First-principles data

| crystal | space group | case | theory | n-type conductivity effective mass from HSE06 bands [mₑ] |
|---|---|---|---|---|
| CuAlTeSe | P2221 | carriers: electrons | a thermal average over PBEsol's bands (fitted to HSE06's) | 0.200 |
| rutile-type silicon(IV) oxide | - | carriers: electrons | a thermal average over PBEsol's bands (fitted to HSE06's) | 0.447 |